Simulation summary

We ran r²SCAN on SrNi12B6 in R-3m and found that its volume-normalized absorption cross section of a small nanosphere in water (400–700 nm) is 20 μm²/μm³ and its volume-normalized absorption cross section of a small nanosphere in water (700–1350 nm) is 5.3 μm²/μm³. When Zr2As2TeSe in Imm2 is calculated with r²SCAN, the volume-normalized absorption cross section of a small nanosphere in water (400–700 nm) is 11 μm²/μm³ and the volume-normalized absorption cross section of a small nanosphere in water (700–1350 nm) is 5.3 μm²/μm³. We ran r²SCAN on Ta3Nb4Au in Pmmm and found that its volume-normalized absorption cross section of a small nanosphere in water (400–700 nm) is 15 μm²/μm³ and its volume-normalized absorption cross section of a small nanosphere in water (700–1350 nm) is 3.6 μm²/μm³. When ErRh2B2C in I4/mmm is calculated with r²SCAN, the volume-normalized absorption cross section of a small nanosphere in water (400–700 nm) is 16 μm²/μm³ and the volume-normalized absorption cross section of a small nanosphere in water (700–1350 nm) is 6.5 μm²/μm³. We ran r2SCAN+rVV10 on InW3Te3 in P6_3/m and found that its volume-normalized absorption cross section of a small nanosphere in water (400–700 nm) is 7.0 μm²/μm³ and its volume-normalized absorption cross section of a small nanosphere in water (700–1350 nm) is 1.2 μm²/μm³. When MgAgAu in Cmcm is calculated with r²SCAN, the volume-normalized absorption cross section of a small nanosphere in water (400–700 nm) is 23 μm²/μm³ and the volume-normalized absorption cross section of a small nanosphere in water (700–1350 nm) is 1.9 μm²/μm³. We ran r²SCAN on Tb2Mn3Cu9P7 in P-6 and found that its volume-normalized absorption cross section of a small nanosphere in water (400–700 nm) is 12 μm²/μm³ and its volume-normalized absorption cross section of a small nanosphere in water (700–1350 nm) is 3.2 μm²/μm³. When Pd8Ga in I4/mmm is calculated with r²SCAN, the volume-normalized absorption cross section of a small nanosphere in water (400–700 nm) is 18 μm²/μm³ and the volume-normalized absorption cross section of a small nanosphere in water (700–1350 nm) is 3.4 μm²/μm³.